DD-PBE0 on HSE06 geometries gives the titanium-zirconium pair (Ti_Hf–Zr_Hf) in m-HfO2 (charge -1, spin 1/2, about C1 symmetry, nucleus: Ti with 7 O at 2.03 to 2.32 Å, part of the defect and with the most spin) (remark: not checked against measurements) a nuclear quadrupole coupling constant C_Q of ⁴⁷Ti of 63.5 MHz. DD-PBE0 on HSE06 geometries gives osmium on the titanium site in rutile TiO2 (space group P42/mnm, No. 136) (charge -1, spin 1/2, about C2h symmetry, nucleus: Ti with 6 O at 1.87 to 2.05 Å, 2.84 Å from the atom with the most spin, mean of 2 alike) (remark: not checked against measurements) a nuclear quadrupole coupling constant C_Q of ⁴⁷Ti of 12.3 MHz.